1. vacancy-compensated Sr-doped Pca2₁ ZrO$_2$, Sr on 3.12% of cation sites and vacancies on 1.56% of O sites, (001) film at -2% biaxial strain, one quasi-random Zr31SrO63 cell: r2SCAN+rVV10 (remark: not checked against measurements) lattice constant a 5.176 Å, unit-cell dimension along the b axis 4.965 Å, c lattice parameter 5.176 Å
2. the gas-phase reaction Ga(OtBu)3 + H2O → Ga(OH)(OtBu)2 + tBuOH: ωB97M(2)//PBE0-D3(BJ) (remark: not checked against measurements; the saddle lies below the separated products; the reactants first form a complex; the barrier from the reactants' complex may be much higher) Δ‡H (one step, 298 K, from separated reactants) -31.0 kJ mol⁻¹
3. interstitial H near the interface of nitrided SiO2 on 4H-SiC(11-20), 1.5 Å into the 4H-SiC from interface 2, bonded to 1 N at charge +1, bonded to 2 Si at charge -1: HISS (remark: one site in one model; shallow levels aren't counted; its depth differs with its charge) equilibrium charge state for E$_F$ = E$_{VBM}$ of 4H-SiC 1 e, thermodynamically stable charge state with the Fermi level at the 4H-SiC CBM -1 e
4. substitutional H on an O site in amorphous indium gallium oxide (In/Ga = 2/1): HISS (remark: a learned potential made the glass; not checked against measurements) spread (1σ) over sites in the reaction energy per H of H$_2$ gas filling the vacancy, with charge 0 empty and +1 filled and the Fermi energy at the CBM 0.28 eV, spread (1σ) over sites in the reaction energy per H of H$_2$ gas filling the vacancy, with charge +2 empty and +1 filled and the Fermi energy at the CBM 0.61 eV
5. rutile F$_2$Mg in P4$_2$/mnm, $\mathrm{Si_{F}}$ center: DD-RSH-CAM d$_{min}$(Si–F), q = 0 1.90 Å, Si off-site displacement, q = 0 0.85 Å, d$_{min}$(Si–Mg), q = -1 2.33 Å, Si off-site displacement, q = -1 0.57 Å, d$_{min}$(Si–Mg), q = -2 2.40 Å, Si off-site displacement, q = -2 1.22 Å
6. 4H-SiC(0001), with one H on each top Si atom, O atom (in OH; bonded to H, and to Si of the surface; donating an H bond to N) of reacted N2O (split into N2 (with no bond to the surface) and OH (with H from the slab, on Si)), coverage 1.02 per nm²: PBEsol ΔSCF on r2SCAN+rVV10 geometries (remark: not checked against measurements; other products may be lower) O 1s core-level shift with respect to N-bound O in gaseous N$_2$O -4.70 eV
7. EtSH adsorbed on Si(111), with one CH3 on each top Si atom, coverage 0.87 per nm², intact: rev-vdW-DF2//r2SCAN+rVV10 (remark: not checked against measurements) ΔE$_{ads}$ (negative means binding) -0.24 eV
8. amorphous InGaZnO4, Zn atom (bonded to 4 O at 1.95 to 2.04 Å), defect-free, quenched sample 6: LAK on r2SCAN geometries (remark: such values missed their lab check; a learned potential made the glass; the sign means little, as η is near 1) zinc-67 quadrupolar coupling C_Q -20.0 MHz